Calculated properties

Formula  Space group  System  Functional  Result
monoclinic ZrO2  P21/c  interstitial Zr, charge +4, atom: Zr with 7 O at 2.08 to 2.22 Å, 3.3 Å from the defect  r2SCAN  Bader charge of Zr (ground state) 2.67 e; change in the Bader charge of Zr (from the perfect crystal) 0.01 e
HZO  Pc, no. 7  pair made of the H interstitial and a F-for-O substitution, polar orthorhombic, layer-by-layer Hf/Zr ordering on (001), defect charge 0, O site (nearest neighbors: 2 Zr at 2.04–2.16 Å, 1 Hf at 2.13 Å)  r2SCAN  Bader charge of Zr (one atom 2.1 Å from the defect's centre) 2.60 e; Bader charge of Zr (one atom 2.2 Å from the defect's centre) 2.68 e; Bader charge of O (one atom 2.4 Å from the defect's centre) -1.35 e; Bader charge of Hf (one atom 2.5 Å from the defect's centre) 2.66 e; Bader charge of O (mean over 2 atoms 2.7 Å from the defect's centre) -1.31 e; Bader charge of O (mean over 2 atoms 2.8 Å from the defect's centre) -1.32 e